Simulation summary

[PET-OMAD-S (machine-learned potential)] aluminium antimonide (AlSb) (F-43m), (110) slab, 4.4 Å thick film: surface energy σ = 0.55 J/m^2
[MACE-MPA-0 (machine-learned potential)] NiCu5 (C2/m): average volume per atom = 11.8 Å^3/atom
[PBE] lanthanum yttriate (LaYO3) (P-3m1), (11-20) slab, 7.5 Å thick film (remark: doubtful: it includes the strain energy of another functional's geometry): surface energy σ = 1.01 J/m^2
[PBEsol+D3] InSbSTe2, sheet (remark: doubtful): ionisation energy = 5.62 eV
[PET-OMat-S+D3(BJ) (machine-learned potential)] Mg2CaCl6 (C2/m): formation energy from the elements = -2.32 eV/atom
[MACE-MPA-0 (machine-learned potential)] Zr2PbSi (Pmn21): formation energy from the elements = -0.39 eV/atom
[r2SCAN+D3(BJ)] (11-20)-oriented ordered Ga0.6Al0.4P surface (R3m), 5.8 Å thick film: electron affinity (EA) = 5.01 eV
[PBEsol] InAlO3 (P63/mmc), In_i[0] center, periodic cell with 30 atoms: total magnetization of the cell = 0.938 μB, largest atomic spin magnetic moment = 0.088 μB
[PBE] (110)-oriented Ru2PtNi surface (P4mm), 9.5 Å thick film: surface energy σ = 2.47 J/m^2
[AM05] silver indium ditelluride (AgInTe2) (I-42d), (110) slab, 9.0 Å thick film (remark: doubtful: it includes the strain energy of another functional's geometry): surface energy σ = 0.22 J/m^2
[LDA] ordered Mg0.2Zn0.8Se (Cm): directional harmonic mean hole mass ⟨1/mh*⟩⁻¹ = 0.256 m_e
[rVV10] In2BrI (Amm2), sheet, 3 layers (remark: doubtful): ionisation energy = 4.77 eV
[PBE] ordered Ta0.5Nb0.5P (Cm), Mo_Nb center (site 1 of 2), Mo doping level: 25%: a = 11.83 angstrom, b-axis lattice constant = 3.327 angstrom, c-axis lattice parameter = 6.667 angstrom, average nearest-neighbor distance at the 6-coordinate dopant site = 2.508 angstrom, atomic volume change ΔΩ/Ω0 = -1.274 %
[PBE+D2] zirconium orthosilicate (ZrSiO4) (F-43m), (110) slab, 11.7 Å thick film: electron affinity (EA) = 4.53 eV
[r²SCAN] MgGeP2 (Pna21), (010) surface, 8.2 Å film: electron affinity (EA) = 4.05 eV
[LDA] KNi2Se2 (I4/mmm), (100) surface, 5.8 Å film: work function = 4.00 eV
[HSE06] Ti5CoIn2N2 (I4/mmm) (remark: not the ground state): total magnetic moment per atom = 0.35 Bohr magnetons per atom
[PBEsol] AlSnN2H (P-6m2), neutral Sn-on-Al antisite, 30-atom cell, from the pure elements: ΔEf = 2.55 eV
[r²SCAN] (010)-oriented ordered In0.5Ga0.5P0.5As0.5 surface (Cm), 10.2 Å thick film: electron affinity (EA) = 4.13 eV
[PBE+D3(BJ)] Pt2S3Te (P3m1), As substituting for S (site 2 of 3), 1 in 12: a = 3.704 angstrom, c-axis lattice parameter = 9.459 angstrom, average nearest-neighbor distance at the 3-coordinate dopant site = 2.539 angstrom, atomic volume change ΔΩ/Ω0 = 0.644 %
[HSE06@PBE] Mg3CdZn2O6 (Pm), neutral Cd-on-Mg antisite (site 1 of 3), 24-atom cell: calculated widest gap in the density of states around EF = 2.603 eV, calculated energy separation between the highest filled and lowest empty states = 2.603 eV
[optB86b-vdW] TiAg (P4/nmm) (remark: doubtful): average vF = 3.785 10⁵ m/s
[HSEsol] NiPdPt2Co4O8 (C2/m) (remark: doubtful: a missing or small moment may come from starting with too little spin, or none): largest atomic spin magnetic moment = 0.001 μB
[LDA] In2Te2S (Cm): electronic density of states near the Fermi level (within about 0.4 eV) = 0.163 states/eV per atom